Computed values

PBEsol gives WCo5 (Cmmm, no. 65) a magnetic moment of 0.75 μB/atom.
AM05 gives Pt5Ni2 (I4/mmm, no. 139) (under uniaxial strain of +1.5% in the [110] direction) a magnetic moment of 0.22 μB/atom.